At the HSE level, the AlPd$_2$SrZn(100) surface (I$\bar{4}$m2, tetragonal) (film thickness 6.3 Å) (remark: doubtful: it includes the strain energy of another functional's geometry) shows a surface energy of 0.96 J/m2.
At the MS2 level, Au$_2$Ba$_2$Ge$_3$Mg$_2$Si (C2, monoclinic) shows a density of states within about 0.4 eV of the Fermi level of 0.278 states/eV per atom.